Simulation summary

According to revPBE, the (010) ordered Sb2Se0.5Te2.5 surface (C2/m) (thickness t = 6.3 Å) (remark: doubtful: it includes the strain energy of another functional's geometry) has a surface energy of 0.42 J/m2.
At the PET-OMat-S (machine-learned potential) level, a neutral Se monovacancy (VSe) (site 1 of 5) in ordered W0.5Mo0.5S0.75Se1.25 (P3m1) (relative to the pure elements, supercell of 36 atoms) (remark: doubtful: it includes the strain energy of another functional's geometry) shows a formation energy of 2.78 eV.